Calculated properties

Q: What does HSE06+D3 give for tetragonal carbon dioxide (CO2) [P42/mnm]?
A: The wavenumber of the lowest-lying optical phonon at the Brillouin zone centre (negative if imaginary) is 88.17 cm-1.

Q: What does DFT-PBEsol give for hexagonal NbW4VC6 [P-6m2]?
A: The wavenumber of the lowest-lying optical phonon at the Brillouin zone centre (negative if imaginary) is 66.71 cm-1, the phonon-limited in-plane resistivity ρ_ab at 300 K is 22.49 micro-ohm cm and the average distance an electron travels between collisions at 300 K is 5.432 nm.